DFT results

According to r2SCAN-L, orthorhombic HfTi2N in No. 65 has a theoretical electronic band gap of 0.00 eV.

At the r²SCAN level, monoclinic RhNiAl2 in No. 8 shows a ρ(300 K) of 12.6 μΩ cm.